Simulation summary

## amorphous Ga-Zn oxide (Ga:Zn = 1:2), Zn atom (bonded to 4 O; 3.97 Å from the defect) at an O vacancy (charge 0; the missing O was bonded to 2 Ga and 1 Zn; nearest metals Ga at 1.5 Å, Ga at 1.6 Å, Zn at 2.0 Å, Zn at 2.7 Å and Zn at 3.6 Å)
r2SCAN results
remark: not checked against measurements; a learned potential made the glass; with the core hole its sign may differ
initial-state contribution to the Zn 1s binding energy shift from the average over Zn atoms in the defect-free film: -0.08 eV
initial-state ΔBE(Zn 1s) vs. the same atom without the defect: 0.07 eV

## InGaZnO4 (amorphous, low density, 4.75 g/cm³), Zn atom (bonded to 3 O; to 4 O without the defect; 2.55 Å from the defect) at an O vacancy holding two H (charge +2; as one H on metal and a hydroxyl; the missing O was bonded to 2 In and 1 Zn; nearest metals In at 2.0 Å, Zn at 2.5 Å, Zn at 2.8 Å, Zn at 3.7 Å and Ga at 4.0 Å)
r2SCAN results
remark: not checked against measurements; a learned potential made the glass; includes a lasting rearrangement of the glass; without the cell's charged background, about 0.2 eV higher per unit of positive charge; with the core hole its sign may differ
initial-state contribution to the Zn 1s binding energy shift from the average over Zn atoms in the defect-free film: 0.73 eV
initial-state ΔBE(Zn 1s) vs. the same atom without the defect: 0.62 eV

## amorphous indium gallium zinc oxide with an atomic ratio of In:Ga:Zn = 4:2:3, Zn atom (bonded to 4 O; 2.64 Å from the defect) at interstitial H (charge +1; as a hydroxyl; nearest metals Zn at 2.4 Å, Zn at 2.5 Å, Zn at 2.6 Å, In at 2.8 Å and In at 3.6 Å)
r2SCAN results
remark: not checked against measurements; a learned potential made the glass; includes a lasting rearrangement of the glass; without the cell's charged background, about 0.2 eV higher per unit of positive charge; with the core hole its sign may differ
initial-state contribution to the Zn 1s binding energy shift from the average over Zn atoms in the defect-free film: -0.37 eV
initial-state ΔBE(Zn 1s) vs. the same atom without the defect: -0.12 eV

## amorphous indium gallium zinc oxide with an atomic ratio of In:Ga:Zn = 1:3:2, Zn atom (bonded to 4 O; 3.47 Å from the defect) at interstitial H (charge -1; as H on metal; nearest metals Ga at 1.6 Å, Ga at 2.5 Å, Zn at 2.8 Å, Zn at 2.9 Å and Zn at 3.4 Å)
r2SCAN results
remark: not checked against measurements; a learned potential made the glass; usually not the lowest form at this charge; includes a lasting rearrangement of the glass; without the cell's charged background, about 0.2 eV higher per unit of positive charge; with the core hole its sign may differ
initial-state contribution to the Zn 1s binding energy shift from the average over Zn atoms in the defect-free film: 0.08 eV
initial-state ΔBE(Zn 1s) vs. the same atom without the defect: -0.12 eV

## amorphous indium gallium zinc oxide with an atomic ratio of In:Ga:Zn = 1:1:4, Zn atom (bonded to 4 O; 3.05 Å from the defect) at an O vacancy holding one H (charge -1; as H on metal; the missing O was bonded to 1 In, 1 Ga and 2 Zn; nearest metals Zn at 1.6 Å, In at 1.6 Å, Zn at 2.1 Å, Zn at 2.4 Å and Ga at 2.9 Å)
r2SCAN results
remark: not checked against measurements; a learned potential made the glass; it may ionize in a larger cell; metals trap two of the electrons, and in HSE06 such forms are almost never as stable as charge +1; without the cell's charged background, about 0.2 eV higher per unit of positive charge; with the core hole its sign may differ
initial-state contribution to the Zn 1s binding energy shift from the average over Zn atoms in the defect-free film: 0.16 eV
initial-state ΔBE(Zn 1s) vs. the same atom without the defect: -0.15 eV

## amorphous indium gallium zinc oxide with an atomic ratio of In:Ga:Zn = 1:3:6, Zn atom (bonded to 3 O; to 4 O without the defect; 2.89 Å from the defect) at interstitial H (charge +1; as a hydroxyl; nearest metals Zn at 2.4 Å, Zn at 2.5 Å, Zn at 2.6 Å, Zn at 2.8 Å and Zn at 2.9 Å)
r2SCAN results
remark: not checked against measurements; a learned potential made the glass; includes a lasting rearrangement of the glass; without the cell's charged background, about 0.2 eV higher per unit of positive charge; with the core hole its sign may differ
initial-state contribution to the Zn 1s binding energy shift from the average over Zn atoms in the defect-free film: 0.27 eV
initial-state ΔBE(Zn 1s) vs. the same atom without the defect: 0.17 eV

## amorphous In-Zn-O with In:Zn = 1:3, Zn atom (neighbours O at 1.94, 1.96 and 2.03 Å; H at 1.64 Å; nearest metal Zn at 2.79 Å; 1.64 Å from the defect) at an O vacancy holding two H (charge 0; as two H on metals; the missing O was bonded to 2 In and 2 Zn; nearest metals Zn at 1.9 Å, Zn at 2.3 Å, In at 2.4 Å, In at 2.6 Å and Zn at 2.7 Å)
r2SCAN results
remark: not checked against measurements; a learned potential made the glass; includes a lasting rearrangement of the glass; with the core hole its sign may differ
initial-state contribution to the Zn 1s binding energy shift from the average over Zn atoms in the defect-free film: 0.61 eV
initial-state ΔBE(Zn 1s) vs. the same atom without the defect: 0.56 eV

## amorphous In-Zn-O with In:Zn = 1:1, Zn atom (with a share of the trapped electrons; neighbours O at 1.82, 1.87 and 1.90 Å; nearest metal Zn at 2.89 Å; 3.33 Å from the defect) at an O vacancy (charge 0; the missing O was bonded to 3 In and 1 Zn; nearest metals Zn at 1.8 Å, In at 2.0 Å, In at 2.5 Å, In at 2.7 Å and Zn at 2.8 Å)
r2SCAN results
remark: not checked against measurements; a learned potential made the glass; with the core hole its sign may differ
initial-state contribution to the Zn 1s binding energy shift from the average over Zn atoms in the defect-free film: 0.63 eV
initial-state ΔBE(Zn 1s) vs. the same atom without the defect: 0.29 eV

## amorphous Ga-Zn-O with Ga:Zn = 1:5, Zn atom (bonded to 5 O; 3.87 Å from the defect) at an O vacancy holding two H (charge 0; as two H on metals; the missing O was bonded to 4 Zn; nearest metals Zn at 1.7 Å, Zn at 1.8 Å, Zn at 2.8 Å, Zn at 2.9 Å and Zn at 3.7 Å)
r2SCAN results
remark: not checked against measurements; a learned potential made the glass; with the core hole its sign may differ
initial-state contribution to the Zn 1s binding energy shift from the average over Zn atoms in the defect-free film: -0.38 eV
initial-state ΔBE(Zn 1s) vs. the same atom without the defect: -0.13 eV

## amorphous In-Ga-Zn oxide (In:Ga:Zn = 2:1:2), Zn atom (bonded to 4 O; 3.21 Å from the defect) at interstitial H (charge -1; as H on metal; nearest metals In at 1.9 Å, In at 2.0 Å, Zn at 3.1 Å, Zn at 3.2 Å and In at 3.3 Å)
r2SCAN results
remark: not checked against measurements; a learned potential made the glass; the structure isn't a minimum in HSE06; usually not the lowest form at this charge; without the cell's charged background, about 0.2 eV higher per unit of positive charge; with the core hole its sign may differ
initial-state contribution to the Zn 1s binding energy shift from the average over Zn atoms in the defect-free film: 0.20 eV
initial-state ΔBE(Zn 1s) vs. the same atom without the defect: 0.10 eV

## amorphous In-Ga-Zn oxide (In:Ga:Zn = 1:2:1), Zn atom (bonded to 4 O; 3.40 Å from the defect) at an O vacancy (charge 0; the missing O was bonded to 1 In, 1 Ga and 1 Zn; nearest metals Ga at 1.6 Å, Zn at 1.8 Å, In at 2.0 Å, Zn at 3.4 Å and Ga at 3.5 Å)
r2SCAN results
remark: not checked against measurements; a learned potential made the glass; with the core hole its sign may differ
initial-state contribution to the Zn 1s binding energy shift from the average over Zn atoms in the defect-free film: 0.03 eV
initial-state ΔBE(Zn 1s) vs. the same atom without the defect: 0.03 eV

## amorphous In-Ga-Zn oxide (In:Ga:Zn = 3:1:2), Zn atom (bonded to 5 O; to 3 O without the defect; 3.79 Å from the defect) at interstitial H (charge +1; as a hydroxyl; nearest metals Zn at 2.4 Å, In at 2.7 Å, In at 2.7 Å, In at 2.7 Å and Ga at 3.4 Å)
r2SCAN results
remark: not checked against measurements; a learned potential made the glass; without the cell's charged background, about 0.2 eV higher per unit of positive charge; with the core hole its sign may differ
initial-state contribution to the Zn 1s binding energy shift from the average over Zn atoms in the defect-free film: 0.59 eV
initial-state ΔBE(Zn 1s) vs. the same atom without the defect: -0.14 eV

## amorphous In-Ga-Zn oxide (In:Ga:Zn = 2:1:1), Zn atom (neighbours O at 1.94, 2.04 and 2.06 Å; H at 1.65 Å; nearest metal Zn at 2.82 Å; 1.65 Å from the defect) at an O vacancy holding one H (charge +1; as H on metal; the missing O was bonded to 2 In and 2 Zn; nearest metals Zn at 1.8 Å, Zn at 2.0 Å, In at 2.3 Å, In at 2.6 Å and Ga at 3.4 Å)
r2SCAN results
remark: not checked against measurements; a learned potential made the glass; without the cell's charged background, about 0.2 eV higher per unit of positive charge; with the core hole its sign may differ
initial-state contribution to the Zn 1s binding energy shift from the average over Zn atoms in the defect-free film: 1.20 eV
initial-state ΔBE(Zn 1s) vs. the same atom without the defect: 0.74 eV

## amorphous In-Ga-Zn oxide (In:Ga:Zn = 2:2:1), Zn atom (bonded to 3 O; 2.95 Å from the defect) at interstitial H (charge -1; as a hydroxyl; nearest metals Ga at 2.4 Å, Zn at 2.4 Å, Ga at 2.6 Å, In at 2.8 Å and Zn at 2.9 Å)
r2SCAN results
remark: not checked against measurements; a learned potential made the glass; it may ionize in a larger cell; metals trap two of the electrons, and in HSE06 such forms are almost never as stable as charge +1; without the cell's charged background, about 0.2 eV higher per unit of positive charge; with the core hole its sign may differ
initial-state contribution to the Zn 1s binding energy shift from the average over Zn atoms in the defect-free film: 0.32 eV
initial-state ΔBE(Zn 1s) vs. the same atom without the defect: 0.21 eV

## amorphous In-Zn-O with In:Zn = 1:5, Zn atom (bonded to 4 O; 2.67 Å from the defect) at an O vacancy holding one H (charge +1; as H on metal; the missing O was bonded to 1 In and 4 Zn; nearest metals Zn at 1.8 Å, Zn at 2.2 Å, In at 2.2 Å, Zn at 2.6 Å and Zn at 2.7 Å)
r2SCAN results
remark: not checked against measurements; a learned potential made the glass; without the cell's charged background, about 0.2 eV higher per unit of positive charge; with the core hole its sign may differ
initial-state contribution to the Zn 1s binding energy shift from the average over Zn atoms in the defect-free film: 0.05 eV
initial-state ΔBE(Zn 1s) vs. the same atom without the defect: -0.19 eV

## amorphous In-Ga-Zn oxide (In:Ga:Zn = 5:1:6), Zn atom (bonded to 3 O and 1 H; to 4 O without the defect; 1.74 Å from the defect) at interstitial H (charge -1; as H on metal; nearest metals Zn at 1.7 Å, Zn at 1.7 Å, Zn at 1.8 Å, In at 2.9 Å and Zn at 3.3 Å)
r2SCAN results
remark: not checked against measurements; a learned potential made the glass; usually not the lowest form at this charge; includes a lasting rearrangement of the glass; without the cell's charged background, about 0.2 eV higher per unit of positive charge; with the core hole its sign may differ
initial-state contribution to the Zn 1s binding energy shift from the average over Zn atoms in the defect-free film: 0.55 eV
initial-state ΔBE(Zn 1s) vs. the same atom without the defect: 0.54 eV